formula & symmetry & functional & result \\
\hline
Hf2ZnB2 & Cmmm & DFT-r2SCAN & computed E$_{g}$ 0.00 eV \\
KPHSe$_{3}$ & No. 12 & r²SCAN+rVV10 & m$_{e}$* along b 0.27 m0; m$_{e}$*[100] 0.28 m0; electron effective mass perpendicular to the ab plane 1.1 m0 \\
SrNi2Ge2 & P4/nmm & DFT-r2SCAN & bare conduction-electron plasma energy E$_{p}$ 4.67 eV; smallest principal Drude plasma energy ħω_p 3.19 eV; energy of the lowest-lying plasmon 14.80 eV; negative of the ratio of the real to the imaginary part of the permittivity at 633 nm 0.68; percentage of solar radiation absorbed by an opaque slab 37 %; daylight transmittance of a 10 nm film 43 % \\
Mg$_{4}$AgAu$_{15}$ & No. 123 & DFT-r2SCAN & total DOS at the Fermi energy calculated with SOC 0.30 per eV per atom \\
Ga$_{2}$SnBr$_{6}$ & No. 146 & DFT-HSE06 & computed E$_{g}$ 3.18 eV \\
EuPdAu$_{4}$ & No. 160 & DFT-HSE06 & computed E$_{g}$ 0.00 eV \\
BaSrHfZrO6 & F-43m & DFT-r2SCAN & energy separation between the two highest valence bands 0.00 eV \\
Y$_{2}$Ni$_{2}$In$_{3}$ & No. 12 & DFT-r2SCAN & 46 component of the elastic stiffness tensor in Voigt notation -6.6 GPa \\
Mg$_{2}$NiRhGe$_{2}$ & No. 72 & DFT-r2SCAN & Ge NQCC (absolute value) 19.5 MHz; highest zero-field quadrupole resonance frequency of the Ge nuclei 3.24 MHz \\
K$_{2}$Cd(CO$_{3}$)$_{2}$ & No. 166 & DFT-r2SCAN & CBM effective mass 0.60 m0 \\
ZrNiRhPt & No. 47 & DFT-r2SCAN & nearest-neighbour bond length d(Ni–Pt) 2.72 Å; nearest-neighbour bond length d(Zr–Rh) 2.72 Å \\
Rb$_{2}$PaNp$_{3}$O$_{12}$ & No. 1 & r²SCAN shifted to the HSE06 gap & n$_{∞}$ 1.91; clamped-ion dielectric permittivity ε(∞) 3.65; index of refraction at 589 nm 1.96; long-wavelength birefringence 0.024; birefringence at 589 nm 0.033; Abbe no. 23 \\
RbKUS$_{4}$ & No. 63 & r²SCAN+rVV10 shifted to the HSE06 gap & n$_{∞}$ 2.58; clamped-ion dielectric permittivity ε(∞) 6.65; index of refraction at 589 nm 1.96; long-wavelength birefringence 0.232; birefringence at 589 nm 1.458; optical absorption edge at 1 μm⁻¹ (direct transitions only) 1.47 eV \\
AgBiCo$_{2}$F$_{8}$ & No. 65 & r²SCAN+U & K/G 5.26; longitudinal acoustic velocity 4.25 km/s; transverse elastic wave velocity v$_{t}$ 1.66 km/s; average sound speed v$_{avg}$ 1.88 km/s; Debye temperature 229 K; minimum lattice thermal conductivity κ$_{min}$ 0.71 W/m-K \\
La$_{5}$PdIn$_{2}$ & No. 55 & DFT-r2SCAN & La 5d PDOS per atom integrated over occupied states 2.1; centre of gravity of the occupied La 5d states with respect to the Fermi energy -1.40 eV; La 4f PDOS per atom integrated over occupied states 0.1; centre of gravity of the occupied La 4f states with respect to the Fermi energy -1.15 eV; Pd 4d PDOS per atom integrated over occupied states 9.2; centre of gravity of the occupied Pd 4d states with respect to the Fermi energy -3.58 eV \\
Sr$_{2}$AuIn$_{3}$ & No. 8 & DFT-r2SCAN & modulus of elasticity in shear 24.9 GPa; elastic modulus 63.2 GPa; Poisson ratio 0.27; density 7.05 g/cc; bulk modulus of elasticity 45.5 GPa; A$_{U}$ 0.37 \\